r2SCAN on HSE06 geometries predicts that O replacing N neighboring a B vacancy (O_N–V_B) in c-boron nitride (charge +1, spin 3/2, about C3v symmetry, nucleus: B with 4 N at 1.56 to 1.57 Å, 3.81 Å from the atom with the most spin, mean of 3 alike) (remark: a state with opposed spins is lower; not HSE06's ground state) has a C_Q(¹¹B) of 0.12 MHz and a net spin within the atom's Voronoi cell of 0.007 electrons.